First-principles data

Task: estimate the r²SCAN result for TaNb3As2P2 in No. 5.
Answer: a-axis lattice constant 4.800 angstrom, length of lattice vector b 11.61 angstrom and lattice constant c 4.800 angstrom

Task: estimate the HSE result for the Ba_{Ca} defect (12-fold site) in Ca3Zn2Ga9 in No. 12 (substitution level 1/6).
Answer: substitution energy E_sub 0.21 eV

Q: What does HSE give for the neutral V_{Zr} defect (8-fold site) in Zr2Sb in No. 139 (30-atom supercell, Zr-rich conditions) (remark: doubtful: it includes the strain energy of another functional's geometry)?
A: The E_form is 1.35 eV.

Q: What does r2SCAN+D3(BJ) give for AgNCO in No. 11?
A: The formation enthalpy is -0.31 eV/atom.
In experiments on it, the formation enthalpy is -22.8 kcal/mol (cyanate, 298 K).

Q: What does r²SCAN give for the (111) surface of Nb2Ru6B in Fm-3m (18.2 Å film)?
A: The surface energy γ is 2.85 J/m².

Task: estimate the HSE result for the Te_{Se} defect (site 2 of 3) in Pb7S4Se3 in No. 1 (substitution level 1/6) (remark: doubtful: it includes the strain energy of another functional's geometry).
Answer: substitution energy E_sub 0.62 eV

Task: estimate the r²SCAN result for a neutral N vacancy in Sr3FeN3 in P63/m (28-atom cell, from the pure elements).
Answer: E_form 2.44 eV

Q: What does GGA-PBEsol give for Ni2In3Au5Ag2 in No. 44?
A: The mean atomic volume is 16.7 Å³ per atom.

Task: estimate the HSE result for a neutral O vacancy (next to 1 Ag, 1 Ni and 2 Pt) in AgNiPtO4 in Imma (28-atom cell, from the pure elements) (remark: doubtful: it includes the strain energy of another functional's geometry).
Answer: E_form 1.83 eV

Task: estimate the SCAN+rVV10 result for the (010) surface of MgCdS2 in Pmmn (13.2 Å film).
Answer: electron affinity 3.93 eV

Task: estimate the r²SCAN result for the neutral V_{Mg} defect (next to 7 Mg and 7 Pd) in Mg4Pd3 in No. 148 (28-atom supercell, Mg-rich conditions) (remark: doubtful: a label or description may not fit the structure that was computed).
Answer: E_form 0.17 eV

Q: What does GGA-PBEsol give for the Se_{S} defect (next to 2 Hg and 2 Zn) in MgHg3Zn2S6 in No. 8 (substitution level 1/18)?
A: The substitution energy E_sub is 0.17 eV.

Task: estimate the SCAN0 result for the neutral Br_{S} defect in Cs2NbSBr5 in No. 107 (36-atom supercell).
Answer: calculated highest occupied to lowest unoccupied eigenvalue gap 2.537 eV, net spin magnetization integrated over the cell 1 μ_B and largest atomic spin magnetic moment 0.793 μ_B

Task: estimate the SCAN+rVV10 result for the (110) surface plane of PtSbSe in No. 31 (d_slab = 9.6 Å).
Answer: DOS within ~0.2 eV of EF 0.398 states/eV per atom

Task: estimate the LAK result for the Bi_{Si} defect in high-pressure clinoenstatite (MgSiO3) (substitution level 1/8).
Answer: net spin magnetization integrated over the cell 1 μ_B and largest atomic spin magnetic moment 0.230 μ_B

Q: What does GGA-PBEsol give for Zr4Pd2BiSb5 in No. 121?
A: The DOS within ~0.4 eV of EF is 0.566 states/eV per atom.

Task: estimate the HSE result for the Cu_{Co} defect in TaCo3 in No. 194 (substitution level 1/18) (remark: doubtful: it includes the strain energy of another functional's geometry).
Answer: substitution energy E_sub -0.12 eV

Task: estimate the HSE result for the K_{Ca} defect in CaAgAsO4 in No. 82 (substitution level 1/4) (remark: doubtful: it includes the strain energy of another functional's geometry).
Answer: substitution energy E_sub 4.36 eV

Q: What does r²SCAN give for the neutral Al_{i} defect in MgAl4O7 in No. 15 (48-atom supercell)?
A: The net spin magnetization integrated over the cell is 1 μ_B and the largest atomic spin magnetic moment is 0.091 μ_B.

Q: What does r²SCAN give for the (010) surface plane of KTlCu2Cl4 in No. 23 (d_slab = 11.0 Å)?
A: The calculated Eg^dir is 3.026 eV.

Q: What does r²SCAN give for the Zn_{Ag} defect in Cr2AgS4 in No. 141 (substitution level 1/4)?
A: The DOS within ~0.4 eV of EF is 0.354 states/eV per atom, the spin polarisation of the electronic states near the Fermi level is 65.57 %, the net spin magnetization integrated over the cell is 21.24 μ_B and the largest atomic spin magnetic moment is 2.846 μ_B.

Task: estimate the GGA-PBEsol result for Sc3In2Ga2N7 in No. 160.
Answer: formation enthalpy -0.83 eV/atom

Task: estimate the r²SCAN result for Nb substituting for Ru in Ru2B3 in P63/mmc (1 in 16).
Answer: DOS within ~0.4 eV of EF 0.221 states/eV per atom

Q: What does GGA-PBEsol give for the Pt_{Au} defect (site 2 of 3) in Pd6Au5Zn in No. 71 (with 6.67% platinum)?
A: The DOS within ~0.4 eV of EF is 0.770 states/eV per atom.